Computed values

We ran r2SCAN+rVV10 on Zr2PbGeS6Se2 (space group Cm) and found that its atomic volume is 24 A^3/atom.